Simulation summary

Crystal, Symmetry, System, Method, Remark, Result
CoRuAlSi, Pmmm, -, r2SCAN, -, minimum cobalt–aluminum bond distance d_min 2.48 Å; minimum ruthenium–silicon bond distance d_min 2.48 Å
Ba1 Br9 Cs3 Ge2, "P-3m1, #164", -, r2SCAN+rVV10, -, effective mass of electrons 0.61 m0
TiCuGa2, P4/mmm, -, r2SCAN, -, 3d-projected local density of states at the Fermi level per eV per titanium atom 1.02; 3d-projected local density of states at the Fermi level per eV per copper atom 0.12; 4s-projected local density of states at the Fermi level per eV per gallium atom 0.011; 4p-projected local density of states at the Fermi level per eV per gallium atom 0.14
K2 O3 Te1, "P-3, #147", -, r2SCAN, -, ratio of bulk to shear moduli (K/G) 1.83; longitudinal wave speed cL 3.68 km s⁻¹; transverse speed of sound 2.07 km s⁻¹; average elastic wave velocity vm 2.30 km s⁻¹; Debye temp. 252 K; glass limit of κ_lat 0.59 W/m-K
chalcopyrite LiInSe2, "I-42d, #122", -, r2SCAN+rVV10, -, hydrostatic pressure coefficient of the energy gap 58.5 meV/GPa; theoretical volume deformation potential of the band gap aV -2.09 eV; theoretical hydrostatic deformation potential of the lowest direct gap (dE/d ln V) -2.09 eV; inverse volume compressibility 35.7 GPa
LaYMn4Si4, P4/mmm, -, r2SCAN, -, compression modulus 89 GPa
As3 Si1 Ti2, "P-4m2, #115", -, r2SCAN, "metallic, and in good metals electrons carry most of the heat", ratio of bulk to shear moduli (K/G) 1.70; longitudinal wave speed cL 6.15 km s⁻¹; transverse speed of sound 3.53 km s⁻¹; average elastic wave velocity vm 3.93 km s⁻¹; Debye temp. 462 K; glass limit of κ_lat 1.2 W/m-K
Ga3 Pd1 Sc3, "C2/m, #12", -, r2SCAN, -, hyperbolic bandwidth 0.00 eV; average interband ε₂ between 800 and 2500 nm 40
B6 Eu1 Ni12, "R-3m, #166", -, r2SCAN, -, principal component of the electric field gradient at the europium site -2.80 ×10²¹ V/m²; Eu quadrupolar asymmetry parameter ηQ 0.00; magnitude of the Eu quadrupole coupling constant 61.1 MHz; frequency of the uppermost Eu NQR line 18.3 MHz; principal component of the electric field gradient at the boron site 0.60 ×10²¹ V/m²; B quadrupolar asymmetry parameter ηQ 0.33
Al1 In1 Mn1 Se4, "I-4, #82", -, r2SCAN+rVV10, -, "hole eff. mass (ab plane) 2.9 m0; m*h,∥c 2.4 m0"
Ba1 In2 Rh2, "P4/nmm, #129", -, r2SCAN, -, σ_abs/V for a small spherical nanoparticle in water at λ = 400–700 nm 24 μm²/μm³; σ_abs/V for a small spherical nanoparticle in water at λ = 700–1350 nm 5.3 μm²/μm³
K2Y2ZrS6, C2/m, -, r2SCAN+rVV10, -, principal component of the electric field gradient at the potassium site -1.79 ×10²¹ V/m²; K quadrupolar asymmetry parameter ηQ 0.12; magnitude of the K quadrupole coupling constant 2.60 MHz; frequency of the uppermost K NQR line 1.31 MHz; principal component of the electric field gradient at the yttrium site 1.92 ×10²¹ V/m²; Y quadrupolar asymmetry parameter ηQ 0.16
Au1 Cu1 Mn1 Zn1, "F-43m, #216", -, r2SCAN, -, 3d-projected local density of states at the Fermi level per eV per manganese atom 0.52; 3d-projected local density of states at the Fermi level per eV per copper atom 0.091; 5d-projected local density of states at the Fermi level per eV per gold atom 0.062; 3d-projected local density of states at the Fermi level per eV per zinc atom 0.008
Co2 Mg1 O6 Sb1, "R3, #146", -, HSE06, -, theoretical minimum direct band gap 4.02 eV; theoretical E_gap with SO coupling 3.93 eV
As2 K4 Pd1 S8, "P-1, #2", -, r2SCAN+rVV10, -, effective electron mass at 10° to the a* axis 0.72 m0; me* at 10° from c 3.4 m0; me* at 6° from the (010) plane normal 5.3 m0
C4H8AsOPS2, "P-1, #2", -, r2SCAN+rVV10 shifted to the HSE06 gap, -, "E_onset (direct absorption, α = 1/μm) 4.29 eV; theoretical offset of the absorption onset above the band gap 0.12 eV; E_onset (direct absorption, α = 10/μm) 4.62 eV; α_direct at λ = 589 nm 0.00 per μm; ideal PCE at 0.5 μm absorber thickness (direct transitions only) 0.0 %"
Al10 Ca1 Fe2, "Cmcm, #63", -, r2SCAN, -, D(EF) 0.20 per eV per atom
B1 Ga1 Ru2, "Cmcm, #63", 99Ru Mössbauer spectroscopy, r2SCAN, -, chemical isomer shift of Ru relative to ruthenium metal -0.39 mm/s; nuclear quadrupole coupling constant of ruthenium -0.54 mm/s; principal component of the electric field gradient at the ruthenium site -6.95 ×10²¹ V/m²; Ru quadrupolar asymmetry parameter ηQ 0.18
Y8Ge3PS4, R-3m, -, r2SCAN, -, plasma energy ħω_p 2.88 eV; root mean square (RMS) electron velocity on the Fermi surface 6.59 ×10⁵ m/s; product of resistivity and mean free path 39.9 ×10⁻¹⁶ Ω m²; smallest principal plasma frequency 2.84 eV; Drude plasma energy (maximum over directions) 2.90 eV; resistivity scaling figure of merit ρλ for the best axis 38.8 ×10⁻¹⁶ Ω m²
Br6 Mg2 Sr1, "P-31m, #162", -, r2SCAN+rVV10, -, minimum magnesium–bromine bond distance d_min 2.67 Å; minimum strontium–bromine bond distance d_min 3.05 Å
As4 Ni2 Rh2 Zr3, "Pm, #6", -, r2SCAN, -, product of resistivity and electron mean free path along the least favourable axis 45.8 ×10⁻¹⁶ Ω m²
Bi4 Fe4 O15 Sr1 Ti1, "Cm, #8", -, r2SCAN+U, -, effective mass of electrons 4.10 m0
Hf1 Pd1 Zn11, "C2/m, #12", -, r2SCAN, -, volume 14.6 Å³ per atom
Gd(C2O4)Cl·3H2O, "P2_1/c, #14", -, r2SCAN+rVV10, -, 5d orbital population per Gd atom (occupied states) 1.1; occupied Gd 5d band center relative to the valence band maximum -3.55 eV; 4f orbital population per Gd atom (occupied states) 7.0; occupied Gd 4f band center relative to the valence band maximum -2.55 eV; 1s orbital population per H atom (occupied states) 0.4; occupied H 1s band center relative to the valence band maximum -6.70 eV
C5H5Cl2N3, "Iba2, #45", -, r2SCAN+rVV10, -, me*[001] 1.4 m0; a-axis electron effective mass 8.4 m0
K3NdP2S8, P21/c, -, r2SCAN+rVV10, -, mean K Bader volume 21.8 Å³; mean Nd Bader volume 18.7 Å³; mean P Bader volume 9.8 Å³; mean S Bader volume 31.8 Å³
C10H14ClMnN5O5, "P-1, #2", -, r2SCAN+rVV10 shifted to the HSE06 gap, -, "theoretical offset of the absorption onset above the band gap 0.01 eV; E_onset (direct absorption, α = 10/μm) 3.51 eV; α_direct at λ = 589 nm 0.00 per μm; ideal PCE at 0.5 μm absorber thickness (direct transitions only) 8.5 %"
La1 O4 Sr1, "Cm, #8", -, r2SCAN, -, electron effective mass in a direction tilted 18 degrees from the a axis 2.5 m0; electron effective mass at 18° from the normal to the ab plane 4.6 m0; electron effective mass along the b axis 5.6 m0
Cs3B6H12S4Br, P63mc, -, r2SCAN, -, inverse volume compressibility 13.1 GPa
Ca1 Cl18 Cs2 Ta6, "R-3, #148", -, r2SCAN, -, ratio of bulk to shear moduli (K/G) 1.59; longitudinal wave speed cL 2.91 km s⁻¹; transverse speed of sound 1.70 km s⁻¹; average elastic wave velocity vm 1.89 km s⁻¹; Debye temp. 192 K; glass limit of κ_lat 0.41 W/m-K
CaNiSi2, R-3m, -, r2SCAN, -, plasma energy ħω_p 4.82 eV; root mean square (RMS) electron velocity on the Fermi surface 7.52 ×10⁵ m/s; product of resistivity and mean free path 16.4 ×10⁻¹⁶ Ω m²; smallest principal plasma frequency 3.75 eV; Drude plasma energy (maximum over directions) 5.27 eV; resistivity scaling figure of merit ρλ for the best axis 14.1 ×10⁻¹⁶ Ω m²
Ca(HSeO3)2·H2O, P-1, -, r2SCAN, -, mh* at 8° from [01−1] 4.3 m0; mh* at 13° from [011] 11 m0; hole band mass in a direction inclined at 9° to [100] 34 m0